Calculated properties

With r²SCAN, we obtain for beta-gallium(III) nitride a hole effective mass (harmonic mean over directions) of 0.380 mₑ. When GaN (wurtzite, P63mc) is measured, the hole mass is 0.8 m_e (approximate).
With GGA-PBEsol, we obtain for Mo4N3 (I4/mmm) a crystal density of 9.422 g/cm³, an average nearest-neighbor distance of 2.106 Å, a lattice parameter along the a axis of 4.229 Å, a unit-cell parameter c of 8.394 Å and an average first-shell bond length around the Mo site of 2.122 Å.
With DFT-LDA, we obtain for copper gallium oxide (P4mm) (remark: doubtful: it includes the strain energy of another functional's geometry) a formation enthalpy of -0.9 eV per atom.
With GGA-PBEsol, we obtain for RuRh3Co2 (C2/m) (biaxial ε_∥ = +1.2%, (001) plane) a DOS within ~0.2 eV of E_F of 1.461 states/eV per atom, a spin polarization near E_F of -1.27 %, a highest spin magnetic moment among all atomic sites of 1.267 μ_B and a mean in-plane stress (negative in compression) of 6.739 GPa.
Calculations on a sheet of CoCl2 (+2.4% biaxial strain in its plane) with r²SCAN yield a valence band maximum below the vacuum level of 7.1 eV.
With r²SCAN, we obtain for Mn2HgGe (Pmmm) a DOS within ~0.2 eV of E_F of 0.667 states/eV per atom, an avg. Fermi velocity v_F of 3.939 10⁵ m/s, a spin polarization near E_F of -46.82 % and a highest spin magnetic moment among all atomic sites of 3.627 μ_B.
With optB88-vdW, we obtain for NaFeSn2O6 (C2/c) (+1.6% biaxial strain in the (001) plane) (remark: not the ground state) a net magnetization of 0.5 μ_B/atom.
Calculations on MgSnPbBr6 (P312) (at p = 8 GPa) with HSE06@PBE yield a calculated energy gap of 2.1 eV.
With r²SCAN, we obtain for Cr2Nb2C3Si (P3m1) a net magnetization of 0.5 μ_B/atom.
Calculations on Ga3AlO6 (Cm) with RPBE yield a m_e* of 0.27 mₑ.
Calculations on K5AgSe3 (P-62m) with PW91 yield a formation enthalpy of -0.9 eV per atom.
With PET-OMat-S (machine-learned potential), we obtain for TiCo6Ge3Si3 (P-6m2) a V/N of 12 Å^3/atom.
Calculations on Pb2NbSnSe6 (P4/mmm) with vdW-DF-C09 yield a calculated energy gap of 0.0 eV.
With GGA-PBE, we obtain for molybdenum diboride (P6_3/mmc) a DOS within ~0.4 eV of E_F of 0.292 states/eV per atom.
With r²SCAN, we obtain for TaNbN2 (Pmma) (under uniaxial strain of -0.5% in the [010] direction) a V/N of 11 Å^3/atom.
With MS2, we obtain for In2BiSe4 (P4/nnc) (remark: doubtful: it includes the strain energy of another functional's geometry) a formation enthalpy of -0.5 eV per atom.
With DFT-LDA, we obtain for SrAl2ZrO6 (I-42m) (at p = 2.5 GPa) a m_e* of 1.27 mₑ.
With rev-vdW-DF2, we obtain for WMoSe4 (P-6m2) (biaxial ε_∥ = +1.6%, (0001) plane) a strain energy per atom of 6.731 meV/atom and a mean in-plane stress (negative in compression) of 3.297 GPa.
Calculations on Mg4GeBr4 (P-43m) with DFT-LDA yield a formation enthalpy of -0.9 eV per atom.
With PET-OMat-S (machine-learned potential), we obtain for Zr5CrN6 (Pmmm) a K_0 of 230 GPa.
With DFT-LDA, we obtain for zinc-blende boron arsenide ([110]–[001] shear strain: +1.12%) a hole effective mass (harmonic mean over directions) of 0.234 mₑ, a strain energy per atom of 0.813 meV/atom and a shearing stress (τ) of 1.730 GPa.
With PBE0@PBE, we obtain for GaAlBP3 (C222_1) ([010]–[001] shear strain: +4.5%) a calculated energy gap of 2.4 eV.
With PET-OMAD-S (machine-learned potential), we obtain for WReO6 (P4/mmm) a V/N of 13 Å^3/atom.
Calculations on HfZrTi2O8 (Cmm2) with r²SCAN yield a V/N of 12 Å^3/atom.